formula	space group	system	theory	remark	result
perovskite-phase SrTiO3 with Pb occupying 1 of the Sr sites in 8 formula units	-	stress-free, space group R3, pseudocubic axes a ≤ b ≤ c	PBEsol	the same calculation in PBEsol on the r2SCAN+rVV10 structure missed its lab check	high-frequency dielectric constant along a 6.26; b-axis optical permittivity 6.26; ε_∞ (E ∥ c) 6.26
Sn-for-Si substitution at the β-Si3N4(0001)/Si-terminated CoSi2(111) CSL interface	-	A = 0.49 nm² per solute, coincidence lattice of 4:1 surface meshes, azimuthal rotation 0°, Si3N4 strained by -1.2% and -1.2%	r2SCAN	not checked against measurements; an idealized interface, with no sites tried inside the Si3N4; depends on the coverage, as the cell is narrow; the fracture surfaces are metastable	E_seg,FS (substitutional site in bulk CoSi2, solute on the CoSi2 fracture surface, negative if favourable) -1.88 eV
gas-phase dissociative ionization e⁻ + ZnEt2(AsH3) → ZnEt(AsH3)⁺ + C2H5 + 2 e⁻	-	-	CCSD(T)//ωB97X-D3(BJ)	not checked against measurements	thermodynamic threshold (T = 0 K) 8.33 eV
Re4 cluster on Cu(111)	-	adsorption only, no surface reaction	r²SCAN+rVV10	this method missed its lab check	E_upright/heaped − E_flat 1.78 eV
bare RuAl(110)	-	ordered monolayer of the carboxylic acid C3H6O2 (R-COOH → RCOO* + ½ H2, R = ethyl), 3.19 molecules per nm², 2 per cell	r²SCAN+rVV10 on rev-vdW-DF2 geometries	not checked against measurements; r2SCAN+rVV10's magnetism here may be an artefact	energy of reaction per attached molecule starting from the unfunctionalised substrate and the gas (negative if downhill) -1.50 eV; work function of the bare surface 4.82 eV
wurtzite BeO	P63mc	B on Be's site next to F on O's site, charge 0, atom: B with 3 O at 1.45 to 1.62 Å and 2 Be at 1.88 to 1.97 Å, part of the defect	r2SCAN	-	ground-state partial charge on boron from Bader analysis 0.86 e
bond cleavage in HCHO* to yield CH2* and O* on Rh(111) with an acetylacetonate adlayer of 1.9 ligands nm⁻²	-	1.57 nm² cell, acac: acetylacetonate	rev-vdW-DF2	this method missed its lab check on clean surfaces' barriers; the clean surface's cell may differ in width	E_TS(covered) − E_TS(clean), both relative to the gas phase 0.02 eV
ferroelectric orthorhombic HfO2	-	V_O–C_O, charge -2, at a 4-fold site of O, C1 symmetry, atom: the defect's C, with 4 Hf as neighbours	r2SCAN	-	largest principal self-force constant with all other atoms frozen 27.1 eV/Å²; intermediate principal value of the onsite force-constant tensor Φ_ii (all other atoms clamped) 22.2 eV/Å²; on-site force constant along the softest direction (all other atoms fixed) 18.1 eV/Å²
Ir(111), with a quarter layer of O in fcc hollows (2×2)	-	O atom (bonded to C; O-C 1.18 Å; one of 2 alike) of intact adsorbed dicobalt hexacarbonyl tert-butylacetylene, coverage 0.98 per nm²	r²SCAN on r²SCAN+rVV10 geometries	at best metastable, as a reacted form is lower	Bader effective charge of oxygen in the ground state -1.14 e; Q_Bader of O (final state, incl. core-hole charge) -0.73 e; adsorbate's uptake of Bader electrons in response to core ionisation (overstates the charge transfer) 0.82; max–min spread in initial-state O 1s chemical shifts among like atoms 0.27 eV
amorphous SiO2 (densified)	-	reaction Si-O + HCl → Si-Cl + H-O of one molecule with one Si-O bond, lowest value found among bonds of this type	rev-vdW-DF2 on r²SCAN+rVV10 geometries	the same calculation in r2SCAN+rVV10 missed its lab check on reaction energies; the glass is a bond-switching model	energy of reaction from the separated gas molecule and glass, negative when energetically favored -0.04 eV
2H-WSe2 (P63/mmc) with Cl on 1% of the Se sites (3.2×10²⁰ cm⁻³)	-	bulk layered crystal, periodic array of neutral dopants, at the undoped r2SCAN+rVV10 lattice, no spin-orbit coupling	TASK on r²SCAN+rVV10 geometries	not checked against measurements	calculated band gap E_g of the undoped host 1.395 eV
bare (110) surface of GaP	-	etch step *GaF2 + F2(g) → *GaF2-F + F (on 1 P), where F is shared with Ga (F2 splitting its F-F bond; once the site has reacted with 2 F2), in-plane cell area of 1.25 nm²	r²SCAN+rVV10	the molecule first splits at other atoms; the saddle covers only a later part of the step	change in the slab's outward dipole per simulation cell on going from the unreacted surface to the saddle point -0.08 e Å